First-principles data

Task: estimate the r2SCAN on r2SCAN+rVV10 geometries result for a free-standing (101) film of 8 cation layers cut from polar orthorhombic (Pca21) Hf0.5Zr0.5O2 (polar axis c, Hf and Zr in alternate planes, with 3 HCl taken up on each face per 37 Å² cell) (remark: not checked against measurements; it may have no barrier to the lower form; sensitive to the arrangement of H; only metastable).
Answer: electron potential energy in vacuum outside the positive polar surface minus that outside the negative one -0.50 eV

Q: What does r2SCAN on r2SCAN+rVV10 geometries give for an unsupported (011) nanosheet comprising 8 cationic layers of orthorhombic Pca21-ZrO₂ (polar axis c, with 1 × (3 O replaced by 2 N) on each face per 38 Å² cell) (remark: not checked against measurements)?
A: The electron potential energy in vacuum outside the positive polar surface minus that outside the negative one is -0.56 eV.